Compound	Symmetry	System	Functional	Remark	Result
monoclinic cupric chromate (CuCrO4)	#11	(1 2 -1) surface	r²SCAN+U+rVV10	-	surface energy 0.56 J/m²
rhombohedral GaBeAsTe	#160	-	r²SCAN+rVV10	-	computed band gap 1.32 eV
LuCu	Cmcm	-	DFT (r2SCAN)	-	bulk modulus 80 GPa
monoclinic AuAgPt4	#12	-	DFT (r2SCAN)	-	volume 15.9 Å³ per atom
trigonal GaNi3Si5	#156	-	DFT (r2SCAN)	-	formation energy -0.37 eV per atom
hexagonal Zr4Sc9KO2	#187	-	DFT (r2SCAN)	-	formation energy -0.72 eV per atom
hexagonal GaScO3	#185	-	DFT (r2SCAN)	without LO-TO splitting	highest zone-center phonon 718 cm⁻¹
orthorhombic Al8Lu3Tm	#47	-	DFT (r2SCAN)	-	root-mean-square Fermi velocity 7.52 10⁵ m/s; plasma frequency along a 4.15 eV; plasma frequency along b 6.07 eV; plasma frequency along c 4.23 eV
hexagonal Pt5Mg3B	#193	-	DFT (r2SCAN)	-	formation energy -0.53 eV per atom
orthorhombic BeZnMg2Te4	#31	-	hybrid DFT (HSE06)	-	computed band gap 2.82 eV
hexagonal Rb3As2Cl9	#194	-	DFT (r2SCAN)	-	magnetic moment 0.00 μB per atom
cubic RuMg2H6 (1 1 1) surface	#225	-	r²SCAN+rVV10	-	surface energy 0.63 J/m²
W3Mo	Fm-3m	(110) surface	the study of adsorption in HSE06+D4 (starting from r²SCAN's structures)	-	adsorption energy of H by HSE06+D4 -0.96 eV
monoclinic Al2Cu2Te3Se	#5	-	a search for surface states (r²SCAN)	may differ on a face or cut of like energy	computed semilocal surface band gap 1.44 eV
triclinic SiH2P2O8	#1	-	hybrid DFT (HSE06)	-	computed least direct gap 8.04 eV
trigonal Ti3B8O6N8	#147	-	DFT (r2SCAN)	-	computed band gap 0.20 eV